{"compound": "Na₂SnCl₄", "space_group": "Cmmm", "method": "PBEsol", "average volume per atom [Å³ per atom]": 26.4}